First-principles data

| Formula | Symmetry | System | Functional | Remark | E_surf [J/m2] |
|---|---|---|---|---|---|
| orthorhombic BaSr2O3 | Immm, No. 71 | (100) facet, t_film = 7.4 Å | MACE-MPA-0+D3(BJ) (machine-learned potential) | - | 1.14 |
| RbMgAgTe2 | I-4m2 | (100) surface, 6.7 Å film | HISS+SOC | doubtful: it includes the strain energy of another functional's geometry | 0.45 |
| rhombohedral HfTiNi2 | R-3m, No. 166 | (11-20) facet, t_film = 8.3 Å | r2SCAN+rVV10 | - | 2.30 |
| ZnTiO3 | P-1 | (100) surface, 9.9 Å film | r²SCAN | - | 0.54 |
| cubic MgPtAgGa | F-43m, No. 216 | (110) facet, t_film = 6.7 Å | MS-PBEl | doubtful: it includes the strain energy of another functional's geometry | 0.91 |
| tetragonal Ir8Co | I4/mmm, No. 139 | (100) facet, t_film = 8.0 Å | CHGNet 0.3.0 (machine-learned potential) | - | 2.05 |
| rhombohedral SrNiSi2 | R3m, No. 160 | (11-20) facet, t_film = 5.8 Å | PBEsol | - | 1.03 |
| tetragonal CaPt3Si | I4mm, No. 107 | (100) facet, t_film = 8.0 Å | SevenNet-l3i5 (machine-learned potential) | - | 1.30 |
| rhombohedral Ti4N3 | R-3m, No. 166 | (11-20) facet, t_film = 7.4 Å | PBEsol | - | 2.89 |
| ScHf2Rh4Zn | R-3m | (10-10) surface, 5.2 Å film | HSE06 | doubtful: it includes the strain energy of another functional's geometry | 2.02 |
| Rh5Pt2 | I4/mmm | (100) surface, 6.7 Å film | PET-OMat-S (machine-learned potential) | - | 2.22 |
| tetragonal MgAg2SiTe4 | I-42m, No. 121 | (100) facet, t_film = 12.6 Å | PET-OMAD-S (machine-learned potential) | - | 0.39 |